Computed values

Within r²SCAN+rVV10, CsCu2TaS4 (Ama2) is found to have an E_form of -1.04 eV/atom. Within r2SCAN meta-GGA, LaNiRhSnSb (P4/nmm) is found to have a shear elastic modulus of 36.9 GPa, a Young modulus of 99.5 GPa, a lateral contraction ratio ν of 0.35, a density ρ of 8.57 g/cm³, a bulk modulus (K) of 109 GPa and a Ranganathan–Ostoja-Starzewski anisotropy index of 0.56. LaMgZn (Pmma) was studied in r2SCAN meta-GGA, where its atomic volume equals 25.4 A^3/atom. Sc₆In₂CO (Fm3̄m) was studied in r2SCAN meta-GGA, where its Sc 3d projected DOS at the Fermi level (states/eV per Sc atom) equals 0.76, its In 5s projected DOS at the Fermi level (states/eV per In atom) equals 0.001, its In 5p projected DOS at the Fermi level (states/eV per In atom) equals 0.008, its C 2p projected DOS at the Fermi level (states/eV per C atom) equals 0.026 and its O 2p projected DOS at the Fermi level (states/eV per O atom) equals 0.023. Within r²SCAN+U, ZnFe₄F₁₂ (C2/m) is found to have a bandgap pressure coefficient αP of -31.7 meV/GPa, a calculated V(dE_g/dV) of 2.07 eV, a calculated slope of the minimum direct gap vs. ln(V/V0) of 2.02 eV, a log-log slope of magnetic moment versus volume of 0.06 and a bulk modulus (K) of 65.3 GPa. Rb₂(PF₆)Cl (C2/m) was studied in r2SCAN meta-GGA, where its E_form equals -2.85 eV/atom. Within r2SCAN meta-GGA, MgSn (R-3m) is found to have an imaginary part of the interband dielectric function at 3 eV of 19 and an imaginary part of the interband dielectric function at 5 eV of 2.8. Within r²SCAN+rVV10 shifted to the HSE06 gap, RbBiSnBr₆ (P312) is found to have a lowest photon energy with direct absorption coefficient α_dir ≥ 1 μm⁻¹ of 3.37 eV, a calculated E_onset − Eg of 0.23 eV, a lowest photon energy with direct absorption coefficient α_dir ≥ 10 μm⁻¹ of 4.30 eV, a direct contribution to the absorption coefficient at 589 nm of 0.00 per μm and a limiting efficiency of a 0.5-micrometre-thick solar cell based on the direct absorption spectrum of 1.9 %. Li₂NiBr₄ (Cmmm) was studied in r²SCAN+U, where its dNN(Ni–Br) equals 2.58 angstrom and its dNN(Li–Br) equals 2.70 angstrom. Within r²SCAN+U+rVV10, MnSnVCl₆ (P3̄1c) is found to have a valence-band hole effective mass within the ab plane of 9.5 m_e and a hole eff. mass (c direction) of 37 m_e. Within r²SCAN+rVV10, BCl₃ (boron trichloride) (P6₃/m) is found to have a DOS effective mass md* of the conduction band of 3.0 m_e, a CB effective density of states at 300 K of 1.3e+20 cm^-3, an energy separation to the next conduction band of 0.22 eV, a hole effective mass of 3.8 m_e, a hole DOS mass mdh of 15 m_e and an effective density of states in the valence band at 300 K of 1.4e+21 cm^-3. RbCuBr₃ (I4/mmm) was studied in r²SCAN+rVV10, where its E_form equals -1.07 eV/atom. Within r2SCAN meta-GGA, HfPt₂ (Cmcm) is found to have an elastic stiffness C11 of 314 GPa, an elastic stiffness C12 of 168 GPa, an elastic stiffness C13 of 127 GPa, an elastic stiffness C22 of 334 GPa, an elastic stiffness C23 of 139 GPa and an elastic stiffness C33 of 290 GPa. Within r2SCAN meta-GGA, YRhZnSi₂ (I4̄m2) is found to have an E_form of -0.83 eV/atom. Within r2SCAN meta-GGA, Rh₄PtGa₅ (P4/mmm) is found to have an imaginary part of the interband dielectric function at 3 eV of 13 and an imaginary part of the interband dielectric function at 5 eV of 5.9. Within r²SCAN+rVV10, LaRhBi2 (P4/nmm) is found to have an imaginary part of the interband dielectric function at 0.5 eV of 92, an imaginary part of the interband dielectric function at 0.75 eV of 56, an imaginary part of the interband dielectric function at 1 eV of 26, an imaginary part of the interband dielectric function at 1.25 eV of 15, an imaginary part of the interband dielectric function at 1.5 eV of 13 and an imaginary part of the interband dielectric function at 2 eV of 11. Within r²SCAN+rVV10, Ba4BiSbO (I4mm) is found to have a bulk modulus of 35 GPa. MgZn6Ga2 (Immm) was studied in r2SCAN meta-GGA (remark: elastically unstable), where its density ρ equals 6.33 g/cm³. Within HSE06 hybrid DFT, C₁₇H₁₅BF₂N₂O₂ (P1̄) is found to have a calculated electronic band gap of 2.53 eV. Within r2SCAN meta-GGA, Mg₂In₆Bi (C2/m) is found to have an In 5s projected DOS at the Fermi level (states/eV per In atom) of 0.14, an In 5p projected DOS at the Fermi level (states/eV per In atom) of 0.34, a Bi 6s projected DOS at the Fermi level (states/eV per Bi atom) of 0.037 and a Bi 6p projected DOS at the Fermi level (states/eV per Bi atom) of 0.50. SrAgFe2Cl8 (C2/m) was studied in r²SCAN+U+rVV10, where its b-axis hole mass mh,b equals 4.3 m_e. Ti3Ni12Ga (P-6m2) was studied in r2SCAN meta-GGA, where its mean Bader charge on titanium atoms equals 1.45 e, its mean Bader charge on nickel atoms equals -0.40 e and its mean Bader charge on gallium atoms equals 0.49 e. Within r2SCAN meta-GGA, Ca₄GeN₄ (P2₁/c) is found to have a number of 4s electrons per germanium atom in filled states of 1.0, a band center ε_4s − E_VBM of occupied Ge states of -9.74 eV, a number of 4p electrons per germanium atom in filled states of 1.3, a band center ε_4p − E_VBM of occupied Ge states of -3.01 eV, a number of 2p electrons per nitrogen atom in filled states of 4.7 and a band center ε_2p − E_VBM of occupied N states of -1.33 eV. 193Ir Mössbauer spectroscopy of CmIr₂ (Fd3̄m) was studied in r2SCAN meta-GGA, where its Ir Mössbauer isomer shift with respect to iridium metal equals 1.03 mm/s.